[PET-MAD-S 1.6 (machine-learned potential)] antiperovskite CSc3Sn: Hill shear modulus = 75.30 GPa, VRH Young's modulus = 178.7 GPa, C11 = 208.1 GPa, C12 = 38.34 GPa, C44 = 69.50 GPa, ν (Hill average) = 0.186